Q: What does optB88-vdW give for zinc-blende aluminium arsenide (uniaxially strained by +3% along [110], zero transverse strain)?
A: The strain energy is 8.029 meV/atom and the longitudinal stress in uniaxial tension (+) or compression (−) is 3.608 GPa.

Task: estimate the r²SCAN result for tetragonal Fr2RbH3 (I4/mmm) ((100) in-plane biaxial strain of -3%, no out-of-plane cell relaxation).
Answer: strain energy 4.798 meV/atom and average of the two in-plane principal stresses (tension taken as positive) -0.849 GPa

Q: What does PBEsol give for hexagonal lanthanum sesquioxide (P-3m1) (ε_[1-100] = -0.75%, uniaxial)?
A: The strain energy is 0.263 meV/atom and the longitudinal stress in uniaxial tension (+) or compression (−) is -0.720 GPa.

Q: What does SOGGA give for CdZnSeTe (Pmm2) (+1% biaxial strain in the (001) plane)?
A: The strain energy is 0.788 meV/atom and the average of the two in-plane principal stresses (tension taken as positive) is 0.523 GPa.

Task: estimate the PET-OMat-S (machine-learned potential) result for cubic Co7Al (Fm-3m) (ε_[001] = +0.75%, uniaxial).
Answer: strain energy 0.252 meV/atom and longitudinal stress in uniaxial tension (+) or compression (−) 0.915 GPa

Q: What does LDA give for orthorhombic Mg3SSe2 (Immm) (-1% equibiaxial strain in (001))?
A: The strain energy is 1.845 meV/atom and the average of the two in-plane principal stresses (tension taken as positive) is -1.567 GPa.

Task: estimate the r²SCAN result for tetragonal ordered Ge0.25Si0.75 (P-4m2) (ε_[100] = +2.4%, uniaxial).
Answer: strain energy 5.876 meV/atom and longitudinal stress in uniaxial tension (+) or compression (−) 3.818 GPa

Task: estimate the PET-OMAD-S (machine-learned potential) result for beta-Ga2O3 (C2/m) (-4.5% biaxial strain in the (001) plane).
Answer: strain energy 38.27 meV/atom and average of the two in-plane principal stresses (tension taken as positive) -11.50 GPa